Computed values

half-Heusler TiIrAs, (001) biaxial strain, ε = +0.5%
functional: PBEsol
cell volume per atom: 17.0 A^3/atom

Ba2HfZrSi2O10 (space group P-1)
functional: r2SCAN
remark: doubtful
CBM effective mass: 1.71 m0

RbAg2YCl6 (space group R-3)
functional: r2SCAN
remark: without LO-TO splitting
highest phonon wavenumber at q = 0 (without LO–TO splitting): 253 cm^-1

Lu2SSeH2 (space group P-3m1)
functional: MACE-MPA-0+D3(BJ) (machine-learned potential)
remark: without LO-TO splitting
highest phonon wavenumber at q = 0 (without LO–TO splitting): 1232 cm^-1